When Cu2InSc (space group P63/mmc, #194) is calculated with r2SCAN, the Re(ε) at 633 nm is -0.88 and the imaginary part of the dielectric function at 633 nm is 23.

We ran r2SCAN+U on GaNi2O6Sb (space group R3, #146) and found that its G is 94.8 GPa, its Young's modulus E is 246 GPa, its Poisson's ratio ν is 0.30, its density is 6.52 g/cc, its K is 202 GPa and its universal anisotropy index A^U is 0.11.

When BiMoNaO8S (space group I-4, #82) is calculated with r2SCAN, the energy separation ΔE to the next valence band is 0.23 eV.

When AgLa3Zn2 (space group P4/mmm, #123) is calculated with r2SCAN, the incompressibility is 51 GPa.